Computed values

Task: estimate the HSE06 hybrid DFT result for orthorhombic ordered Zr2As0.5P0.5 (space group Imma, no. 74).
Answer: formation enthalpy -1.06 eV atom⁻¹

Task: estimate the DFT-LDA result for PbSe2 (space group I4/mcm).
Answer: formation enthalpy -0.36 eV atom⁻¹

Task: estimate the MS0 result for TaNbPt8 (space group P4/m).
Answer: formation enthalpy -0.59 eV atom⁻¹

Q: What does DFT (PBEsol) give for trigonal KInO2 (space group P-3m1, no. 164)?
A: The formation enthalpy is -1.62 eV atom⁻¹.

Task: estimate the HSE06 hybrid DFT result for monoclinic Cs5H4F (space group C2/m, no. 12).
Answer: formation enthalpy -0.69 eV atom⁻¹

Task: estimate the SevenNet-0 (machine-learned potential) result for rhombohedral RbYSeTe (space group R3m, no. 160).
Answer: formation enthalpy -1.59 eV atom⁻¹

Q: What does SCAN give for rhombohedral PbMgSeTe (space group R3m, no. 160) (remark: doubtful: it includes the strain energy of another functional's geometry)?
A: The formation enthalpy is -0.79 eV atom⁻¹.

Task: estimate the r2SCAN meta-GGA result for orthorhombic MoAl2 (space group Cmmm, no. 65).
Answer: formation enthalpy -0.20 eV atom⁻¹

Task: estimate the DFT (PBEsol) result for defect chalcopyrite cadmium gallium telluride.
Answer: formation enthalpy -0.33 eV atom⁻¹

Task: estimate the DFT-LDA result for rhombohedral CdGa4P4S (space group R3m, no. 160) (remark: doubtful: it includes the strain energy of another functional's geometry).
Answer: formation enthalpy -0.45 eV atom⁻¹

Q: What does PET-OMat-S (machine-learned potential) give for AlZn3 (space group R-3m)?
A: The formation enthalpy is 0.02 eV atom⁻¹.

Task: estimate the HSE06 hybrid DFT result for rhombohedral BaSnF6 (barium hexafluorostannate) (space group R-3m, no. 166).
Answer: formation enthalpy -3.22 eV atom⁻¹

Task: estimate the DFT (PBEsol) result for orthorhombic AuAsS (space group Pnma, no. 62).
Answer: formation enthalpy 0.05 eV atom⁻¹

Task: estimate the rSCAN result for tetragonal La2NiAg (space group P4/mmm, no. 123).
Answer: formation enthalpy -0.23 eV atom⁻¹

Q: What does DFT (PBEsol) give for orthorhombic ordered Cs0.5Rb0.5K0.75Na0.25S (space group Fmm2, no. 42)?
A: The formation enthalpy is -1.06 eV atom⁻¹.

Q: What does DFT (PBEsol) give for orthorhombic Y2Au2In (space group Cmmm, no. 65)?
A: The formation enthalpy is -0.80 eV atom⁻¹.